First-principles data

1. the gas-phase ion-pair formation e⁻ + BMe2(NC4H8) → BMe2⁻ + NC4H8⁺ (rearranged) + e⁻, ligand: pyrrolidino: r2SCAN-D4//ωB97X-D3(BJ) (remark: not checked against measurements) thermodynamic threshold energy at 0 K 10.46 eV
2. free-standing (001) slab of tetragonal (P42/nmc) HfO2 with 6 cation layers, indices for (a, b, c) = (3.6, 3.6, 5.2) Å, 1 HCl(ads) per 25 Å² on each side: r2SCAN+rVV10 (remark: not checked against measurements; the film left that phase as it relaxed, and what it became depends on the search; the bare film is only metastable) [E(slab + n HCl) − E(bare slab) − n E(HCl)]/n -2.241 eV
3. an O vacancy near the interface of SiO2 on the polar faces of 4H-SiC, 3.1 Å into the amorphous SiO2 from interface 1, the Si face, (0001), of 4H-SiC against SiO2, total charge 0, reaction: Si-Si + NH3 → Si-NH2 + H-Si: r2SCAN + transition-state theory with a kT/h prefactor (remark: one path at one site in one model; the bonds that change differ from those named; an end point may not be fully relaxed; the reactants have a lower arrangement; not checked against measurements) log10 of the ZPE-corrected forward rate constant in s⁻¹ at 125 °C -0.5, log10 of the ZPE-corrected forward rate constant in s⁻¹ at 400 °C 5.2
4. β-Si3N4(0001) with 6.0 NH2 and 6.0 NH per nm², etch step (*N)2(*NH)Ti(NH2) + HF(g) → (*N)2(*NH)TiF + NH3(g) (HF replacing NH2; Ti in place of the reacting Si atom), 1.50 nm² cell: r2SCAN+rVV10 outward surface dipole change per cell from before to after the step, with any gas-phase product removed -0.20 e Å
5. gold [Fm-3m, no. 225], Sb diffusion by exchange with a vacancy, substitutional on the Au site, paired with V_Au: PBEsol on r2SCAN geometries (remark: not checked against measurements) Em (3D) 0.74 eV, energy of the highest solute–vacancy exchange transition state above the lowest-energy solute–vacancy pair 0.53 eV, solute–vacancy binding enthalpy at 0 K (positive when the pair is bound) 0.21 eV
6. Mn6 cluster adsorbed on monolayer MoSe2, unreacted on the surface: rev-vdW-DF2 (remark: the same calculation in r2SCAN+rVV10 missed its lab check; its magnetic state differs between methods; the flat form isn't level) heaped or upright minus flat-lying energy difference -0.99 eV
7. reactant complex of the gas-phase ligand exchange Nb(N(CH3)2)5 + AlH(CH3)2 → NbH(N(CH3)2)4 + Al(N(CH3)2)(CH3)2, singlet state: ωB97M-V//ωB97X-D3(BJ) (remark: not checked against measurements) relative enthalpy at 298 K (vs. separated reactants) -87.9 kJ/mol
8. interstitial H in non-crystalline Ga2O3: HSE06 + transition-state theory with r2SCAN prefactors (remark: a learned potential made the glass; the activation energy is too high, to judge by measurements) standard deviation over samples of the activation energy of the defect's diffusivity at charge +1, 100 to 400 °C 0.22 eV